First-principles data

- amorphous Ga-Zn mixed oxide with a molar Ga-to-Zn ratio of 1:1, Ga atom (bonded to 4 O; 3.77 Å from the defect) at an O vacancy (charge +2; the missing O was bonded to 2 Ga and 1 Zn; nearest metals Ga at 1.7 Å, Ga at 2.0 Å, Zn at 2.3 Å, Ga at 2.6 Å and Ga at 2.7 Å): r2SCAN meta-GGA (remark: such values missed their lab check; a learned potential made the glass) ⁷¹Ga quadrupolar coupling constant C_Q -20.8 MHz, asymmetry parameter of the nuclear quadrupole interaction 0.81
- the reaction AlCl3* → AlCl2* + Cl* on Al/Rh-terminated RhAl(110) precovered with 15.8 Al per nm², 1.01 nm² cell: harmonic transition-state theory on r2SCAN+rVV10//rev-vdW-DF2 (remark: the same calculation in rev-vdW-DF2 missed its lab check on clean surfaces' barriers; the surface itself rearranges; may be too fast, as any rise to the separated fragments isn't counted) log10(k_f/s⁻¹) at 200 °C 11.0, log10(k_f/s⁻¹) at 300 °C 11.3, log10(k_f/s⁻¹) at 400 °C 11.5, log10 of the reactive sticking coefficient at 300 °C 0.0
- hexagonal AlN (P63mc) in which O substitutes for 1.39% of the N (dopant concentration 6.7×10²⁰ cm⁻³), without spin-orbit coupling, periodic arrangement of neutral dopant atoms, undoped bulk r2SCAN cell dimensions: LAK on r2SCAN geometries (remark: the same calculation in HSE06 missed its lab check) conductivity effective mass along c (pristine host, rigid-band model, same electron density) 0.443 m₀, m_opt,⊥c (undoped host, RBA, matched electron concentration) 0.462 m₀
- HfSiO4 in I41/amd, Se on O's site: G0W0 from r2SCAN + r2SCAN relaxation energies (remark: an unsure finite-size correction; a charge may not be stable; the host's gap may be too narrow; not converged with the cell's size; not checked against measurements) (+6/+5) CTL above the VBM 1.62 eV, (+5/+4) CTL above the VBM 1.62 eV
- amorphous In-Zn mixed oxide with a molar In-to-Zn ratio of 2:1, In atom (neighbours O at 2.07, 2.13, 2.15, 2.18 and 2.22 Å; nearest metal In at 2.93 Å; 5.6 Å from the defect) at an O vacancy holding one H (charge 0; as H on metal; the missing O was bonded to 3 In; nearest metals In at 1.8 Å, In at 2.3 Å, In at 2.3 Å, Zn at 3.1 Å and In at 3.5 Å): HSE06 on r2SCAN geometries (remark: not checked against measurements; a learned potential made the glass; it may ionize in a larger cell; this method's Ga and In couplings were 30 to 70% too small in two measured radicals; the isotropic part lacks core polarization; this form is never the stable one in HSE06) ¹¹⁵In isotropic hyperfine coupling constant 46.1 MHz, ¹¹⁵In HFCC (smallest-magnitude principal component) 44.5 MHz, ¹¹⁵In A-tensor principal value (middle by absolute value) 44.8 MHz, principal ¹¹⁵In hyperfine coupling constant of greatest magnitude 49.0 MHz
- β-Ga2O3 in C2/m, Be on Ga's site next to a vacancy of O, on the Ga site with 4 O neighbours at a mean 1.84 Å and the O site with 3 Ga neighbours at a mean 1.91 Å, net spin 1 μB at charge 0 and 0 μB at charge -1, in a metastable form at charge -1: HSE06 hybrid DFT (remark: one charge is never the lowest (negative U); such energies were too low in their lab check) vertical photoionisation energy for electron release from charge state -1 2.34 eV
- P_N in free-standing monolayer β-ZrNCl: rev-vdW-DF2 (remark: a further charge may be stable) preferred charge state when the Fermi level lies at the middle of the band gap 0.00 e
- Si2H6* → SiH3SiH2* + H* on Mo(321) precovered with 7.2 Cl/nm², 1.11 nm² of surface per periodic cell: rev-vdW-DF2 (remark: this method missed its lab check on clean surfaces' barriers; the layer rearranges into a higher form than its reference, and a lower one may exist) transition-state energy relative to the gas-phase reactant -0.85 eV